First-principles data

Crystal, Symmetry, System, Theory, Remark, Result
hexagonal BiPtBa, P63/mmc, -, v2-sregTM, -, density of states within about 0.4 eV of the Fermi level 0.764 states/eV per atom
orthorhombic In4AgPd3Ba2, C222, "neutral Pd vacancy (4-fold site), 30-atom cell, from the pure elements", PBEsol, -, formation energy 1.1 eV
cubic Ni7Zr4Ge6, Im-3m, "neutral Zr-on-Ni antisite defect (4-fold site), 34-atom cell, from the pure elements", PBEsol, -, formation energy 2.1 eV
Ba2CaNbO6, C2/m, "(010) surface, 5.9 Å film", EV93, -, work function 4.5 eV
CdHgSeTe, P-4m2, "As substituting for Te (next to 4 Hg), 1 in 8", PET-OMat-S (machine-learned potential), -, substitution energy 0.8 eV
rhombohedral W6Ta, R-3, "(10-10) slab, 10.3 Å film", r2SCAN, -, work function 4.6 eV
Ti2Sn2SSe7, P1, -, r2SCAN+D3(BJ), -, density of states within about 0.4 eV of the Fermi level 0.317 states/eV per atom
tetragonal Ni5Co, P4/mmm, "(101) slab, 4.8 Å film", PBEsol+SOC, -, net magnetic moment 0.9 μB/atom
rhombohedral InTi3N, R-3m, "Ag incorporated on the Ti sublattice, 1 in 21", SOGGA11, doubtful: it includes the strain energy of another functional's geometry, substitution energy 2.0 eV
tetragonal Ti2CaSrN4, P4mm, "neutral Ti vacancy (site 1 of 2), 32-atom cell", mBJ, doubtful, net spin moment of the cell 4 μB
Cd2HgS2Se, Cmc21, "Ga substituting for Hg, 1 in 6", r2SCAN, -, computed widest gap near the Fermi level 0.854 eV; computed gap between filled and empty levels 0.000 eV
hexagonal AlTi4GeN2, P-6m2, "(11-20) slab, 4.5 Å film", HISS, -, density of states within about 0.2 eV of the Fermi level 0.396 states/eV per atom